With r2SCAN+rVV10, we obtain for SnTiS<sub>3</sub>(101) (Pnma) (terminated by Sn over S and S) an outward displacement of the outermost Sn atoms relative to the slab centre of -0.19 Å.
With r2SCAN with HSE06 band edges, we obtain for interstitial C in HfSiO4 (I41/amd) (remark: further charges may be stable) a charge-state transition level (0/-1) referenced to the VBM of 4.07 eV, a charge-state transition level (0/-1) under the CBM of 3.18 eV, a charge-state transition level (-1/-2) referenced to the VBM of 4.67 eV and a charge-state transition level (-1/-2) under the CBM of 2.57 eV.
With r2SCAN with HSE06 band edges, we obtain for Mg substituting for In (Mg<sub>In</sub>) in tetragonal diindium trisulfide (Wyckoff position 8e at (0, 0.25, 0.2)) a ZPL (e⁻ capture at q = 0) of 1.33 eV, a d<sub>FC</sub> (electron capture, initial charge state 0) of 0.79 eV, a mean phonon energy of the q → q − 1 electron-capture transition with q = 0 of 25 meV, a lower bound to the Huang-Rhys S factor for electron capture at a centre in charge state 0 of 31.0, a classical electron capture barrier for charge state 0 of 0.10 eV and a peak emission energy E<sub>em</sub> for electron capture at charge 0 (if radiative) of 0.55 eV.
Calculations on NiCsI<sub>3</sub>(11-20) (P6<sub>3</sub>/mmc) (terminated by half a layer of CsNiI over I, from the bulk band edges) with r2SCAN+U+rVV10 yield a conduction band minimum below the vacuum level of 3.49 eV.
Calculations on Ta on Ti's site in 1T-TiS2 (P-3m1) (in the growth that favours it most) with r2SCAN+rVV10 with HSE06 band edges yield a charge-state +1 formation energy (E<sub>F</sub> at the VB maximum) of -0.40 eV and a charge-state 0 formation energy (E<sub>F</sub> at the VB maximum) of 0.22 eV.
Calculations on a neutral Bi vacancy (V<sub>Bi</sub>) in monoclinic Bi<sub>2</sub>Rh (in the bismuth-rich limit, 4e position at fractional coordinates 0.35, 0.64, 0.13) with r2SCAN yield a defect formation enthalpy ΔH<sub>f</sub> of 2.40 eV.
With r2SCAN, we obtain for a neutral Gd vacancy (V<sub>Gd</sub>) in Gd<sub>7</sub>O<sub>12</sub> (R-3) (Wyckoff position 3a at (0, 0, 0), Gd-rich limit) a defect formation enthalpy ΔH<sub>f</sub> of 11.81 eV.
With r2SCAN, we obtain for the (010) surface of Ca2YGa8 (Immm) (ending in Ca2YGa8 over Ca2YGa8) an outward displacement of the outermost Ca atoms relative to the slab centre of -0.03 Å and an outward displacement of the outermost Y atoms relative to the slab centre of -0.34 Å.